Crystal	Symmetry	expt.	Theory	Calculated VBM–CBM gap [eV]
BiGe2SbTe5	#156	-	hybrid DFT (HSE06)	0.68
SiO2	#181	SiO2 (phase not stated): band gap 9.0 eV (300 K)	GLLB-SC	9.70